Calculated properties

| crystal | system | theory | remark | common logarithm of the uptake-rate ratio Ru(0001)/hydroxylated cristobalite at 250 °C | common logarithm of the uptake-rate ratio Ru(0001)/hydroxylated cristobalite at 350 °C |
|---|---|---|---|---|---|
| bare Ru(0001) versus α-cristobalite SiO2(101) with 4.9 single silanols per nm² | initial uptake of bis(cyclopentadienyl)ruthenium with no inhibitor, 10 Pa precursor partial pressure | transition-state theory on rev-vdW-DF2//r2SCAN+rVV10 (no better than guessing on published processes) | this method missed its lab check on sticking probabilities; first steps on ideal surfaces, not a film's selectivity; this approach missed its lab check on selectivity; uptake on Ru(0001) may be too high | 19.5 | 16.2 |